DFT results

Crystal & Case & Method & Distance from the V atom to its nearest neighbour, As (charge -1) [Å] & Displacement of the V atom from the lattice site (charge -1) [Å] \\
\hline
luzonite Ga₃AlAs₄ & vanadium substitutional on aluminum, ordered phase of the alloy & HSE & 2.49 & 0.15 \\